3R-MoS2 (R3m), Sr on Mo's site
functional: DD-RSH-CAM
ZPL energy for electron capture by the -1 charge state: 0.67 eV
E_rel (e⁻ capture at q = -1): 0.05 eV
Eem (radiative e⁻ capture, initial charge -1): 0.61 eV
emission FWHM at 300 K for electron capture in charge state -1: 0.13 eV